Mg3Zn3Al4N8 (C2), -3% uniaxial strain parallel to [010]
functional: MACE-MPA-0 (machine-learned potential)
mean atomic volume: 11 Å3/atom

Y2Mg3Ag5 (Amm2)
functional: r²SCAN
mean atomic volume: 22 Å3/atom

2H-tungsten diselenide, (0001) in-plane biaxial strain of +3%
functional: PBE+D3(BJ)
remark: doubtful
static εr: 14
experiment: unstrained WSe2 (P63/mmc): static permittivity 9 (along c)

Si2CGe (P-4m2), under biaxial strain of +2% in the (001) plane, other dimensions fixed
functional: GGA-PBE
min. optical phonon freq. at Γ (imag. as negative): 153.5 1/cm